Calculated properties

Calculations on wz-Zn0.67Mg0.33O with a cation-site Be concentration of 4.17% (stress-free, one quasi-random Zn30Mg16Be2O48 cell, single domain) with DFT-LDA (remark: the same calculation in r2SCAN+rVV10 missed its lab check) yield a piezoelectric strain coefficient d33 of 14.0 pm/V, a piezoelectric strain coefficient d31 of -6.6 pm/V, a piezoelectric strain coefficient d15 of -11.2 pm/V and a thin-film piezoelectric coefficient d33,f along c, substrate-clamped of 6.82 pm/V.

Calculations on a Zn atom (bonded to 4 O; 3.60 Å from the defect) at interstitial H (charge -1; as H on metal; nearest metals Zn at 1.6 Å, Zn at 1.9 Å, Zn at 2.7 Å, Ga at 2.9 Å and Zn at 3.3 Å) in a-InGaZnO (In:Ga:Zn = 1:3:6) with DFT (r2SCAN) (remark: not checked against measurements; a learned potential made the glass; usually not the lowest form at this charge; includes a lasting rearrangement of the glass; without the cell's charged background, about 0.2 eV higher per unit of positive charge; with the core hole its sign may differ) yield a Zn 1s BE shift (initial state only) vs. mean Zn BE of the defect-free film of 0.16 eV and an initial-state Zn 1s core-level shift (CLS) from the same atom's binding energy in the pristine structure of 0.01 eV.